crystal & space group & functional & bulk modulus B_0 [GPa] \\
\hline
CmPS & Pnma & r2SCAN+rVV10 & 89 \\
PdSO4 & C2/c & DFT (r2SCAN) & 25 \\
TiW3O8 & P1 & DFT (r2SCAN) & 274 \\
CaFe3O5 & Cmcm & r2SCAN+U & 170 \\
OsB3 & P-6m2 & DFT (r2SCAN) & 329 \\
Tl2CdBr4 & P21 & r2SCAN+rVV10 & 15 \\
hexagonal nickel(II) selenide & P63/mmc & DFT-PBE & 118 \\
CaBe2N2 & Pnma & DFT (r2SCAN) & 81 \\